Simulation summary

Q: What does DFT (LDA) give for monoclinic SiSSe in #12 (at 4 GPa)?
A: The calculated bandgap energy is 1.59 eV.

Q: What does r²SCAN+SOC give for trigonal Cd2LaS3 in #164?
A: The average volume per atom is 22.4 A^3/atom.

Task: estimate the DFT (LDA) result for PbTe2 in I4/mcm (+4.5% shear strain between [110] and [001]).
Answer: lowest zone-center optical phonon frequency (negative if imaginary) -27.79 cm^-1

Q: What does DFT-r2SCAN give for VZr3Ti2N6 in P-3m1?
A: The average volume per atom is 10.6 A^3/atom.

Q: What does DFT (LDA) give for orthorhombic Sc2ZrN3 in #71 (-0.5% uniaxial strain along [010])?
A: The electronic density of states near the Fermi level (within about 0.2 eV) is 0.180 states/eV per atom, the strain energy per atom is 0.411 meV per atom and the uniaxial stress σ (positive in tension) is -2.487 GPa.

Q: What does PET-OMat-S (machine-learned potential) give for tetragonal NiCu8 in #139?
A: The Voigt–Reuss–Hill shear modulus is 54.37 GPa, the aggregate Young's modulus Y (VRH) is 145.6 GPa, the single-crystal elastic constant C11 is 243.9 GPa, the single-crystal elastic constant C12 is 77.05 GPa, the single-crystal elastic constant C13 is 131.5 GPa and the single-crystal elastic constant C33 is 188.8 GPa.

Task: estimate the DFT-r2SCAN result for monoclinic Rb3Cr3Te5S in #8 (remark: doubtful: two programs disagree under PBEsol).
Answer: direction-averaged hole mass m_h (harmonic mean) 0.777 mₑ

Q: What does DFT-PBEsol give for Al2CS in I-42d?
A: The formation energy is -0.58 eV atom⁻¹.

Task: estimate the revTPSS result for tetragonal CaAg2Ge2 in #139 (+2% uniaxial strain along [110], other dimensions held).
Answer: electronic density of states near the Fermi level (within about 0.2 eV) 0.298 states/eV per atom

Task: estimate the G0W0+BSE result for trigonal PbSi5C6 in #157.
Answer: n at 589 nm including e–h interaction 2.939

Task: estimate the DFT-HSE06 result for rhombohedral Sc2ZnAl3 in #166 (+1.5% biaxial strain in the (0001) plane).
Answer: average volume per atom 18.2 A^3/atom

Task: estimate the DFT-HSE06 result for tetragonal HfIn2 in #123.
Answer: average volume per atom 23.7 A^3/atom

Q: What does PET-MAD-S 1.6 (machine-learned potential) give for rhombohedral Pb3ZnSe2Te2 in #160 (remark: without LO-TO splitting)?
A: The maximum zone-center phonon frequency (no LO-TO splitting) is 152 cm^-1.

Task: estimate the WC result for orthorhombic MgInIBrCl in #47 (remark: doubtful: the cell and its end members may not have kept one structure).
Answer: enthalpy of mixing ΔH_mix from the P4/mmm end members MgInBr2Cl and MgInI2Cl 2.538 meV per atom

Q: What does DFT-HSE06 give for trigonal Mg2B in #164 (remark: without LO-TO splitting)?
A: The maximum zone-center phonon frequency (no LO-TO splitting) is 841 cm^-1.

Q: What does DFT-HSE06 give for cubic CsO4Br in #216 (on the lattice of CsO4Cl)?
A: The lowest zone-center optical phonon frequency (negative if imaginary) is -34.20 cm^-1.